Computed values

| Crystal | Symmetry | Case | Theory | Result |
|---|---|---|---|---|
| Ti3Ta2NbRu6 | P4mm | neutral Ru vacancy (next to 2 Nb and 6 Ti), 24-atom cell | r2SCAN meta-GGA | mean density of states in a window of roughly ±0.4 eV centred on E_F 0.678 states/eV per atom |
| ZrTiSi4 | Pmma, no. 51 | - | PET-OMat-S (machine-learned potential) | formation energy from the elements -0.6 eV atom⁻¹ |
| MnFe6PtNi8 | I4mm, no. 107 | - | BEEF-vdW | mean density of states in a window of roughly ±0.4 eV centred on E_F 0.907 states/eV per atom; degree of spin polarisation around E_F -29.76 %; maximum local spin moment 2.911 Bohr magnetons |
| RbTlI2 | R3m | (11-20) surface, 9.8 Å film | TASK | calculated electronic band gap 4.9 eV |